First-principles data

Compound; Space group; Functional; X-ray linear dichroism (XLD) at the carbon K edge [Mb]; BSE core-exciton binding energy of the first C K-edge peak [eV]
barium squarate; I4/mcm; BSE on r²SCAN; 8.60; 4.3